{"formula": "CsPdH3", "sg": "P6_3/mmc", "xc": "r²SCAN", "absolute value of the nuclear quadrupole coupling constant of palladium [MHz]": 140, "highest ν_NQR(Pd) [MHz]": 42.0, "principal EFG component V_zz at the H site [×10²¹ V/m²]": -0.41, "quadrupole asymmetry parameter for hydrogen": 0.37, "absolute value of the nuclear quadrupole coupling constant of hydrogen [MHz]": 0.029, "highest ν_NQR(H) [MHz]": 0.024}